Calculated properties

Within GGA-PBEsol, Ni3CuAl3 [R3m, No. 160] is found to have a cell volume per atom of 12 Å³/atom.
Within r²SCAN+D4, Ca2SCl2 [R-3m, No. 166] is found to have a direction-averaged hole mass m_h (harmonic mean) of 1.048 m_0.
δ-Al3Ni2 was studied in HSE, where its calculated band gap E_g equals 0.0 eV.
Within HSE, Si_Mo in γ-MoC (1 out of 18) is found to have a mean density of states in a window of roughly ±0.4 eV centred on E_F of 0.207 states/eV per atom.
Within HSE, Nb_Al in Ti3AlC [R-3m, No. 166] (1 out of 7) is found to have a ΔE_sub of 1.5 eV.
BaMn2Ge2 [I4/mmm, No. 139] was studied in SevenNet-0 (machine-learned potential) (remark: doubtful: it relaxed to a cell whose proportions differ from the given one's by over 8%), where its ΔH_f equals -0.3 eV/atom.
Within r²SCAN+SOC, MgTiAu4 [P4/mmm] (remark: doubtful: it includes the strain energy of another functional's geometry) is found to have a ΔH_f of -0.5 eV/atom.
Sr2Ir2Si [C2/c, No. 15] was studied in PET-OMat-S (machine-learned potential), where its G_Hill equals 31.08 GPa, its E_Hill equals 82.39 GPa, its Poisson's ratio (Hill) equals 0.326, its polycrystalline P-wave velocity equals 3.742 km/s, its isotropic aggregate V_S equals 1.903 km/s and its Debye temperature Θ_D from the average sound velocity equals 224.1 K.